Simulation summary

| Crystal | Space group | Case | Method | Result |
|---|---|---|---|---|
| ScMnSi | No. 129 | - | GGA-PBEsol | magnetic moment 0.7 μB/atom |
| W4Mn3 | No. 166 | lattice fixed to that of W4Mo3 | r²SCAN | density of states within about 0.2 eV of the Fermi level 0.804 states/eV per atom; spin polarisation near the Fermi level -12.65 %; largest spin moment on one atom 3.747 μB |
| La2CuAu3In4 | P-4m2 | - | GGA-PBEsol | volume 23 Å³/atom |
| TiAl2 | I41/amd | at 10 GPa | r²SCAN | density of states within about 0.4 eV of the Fermi level 0.385 states/eV per atom |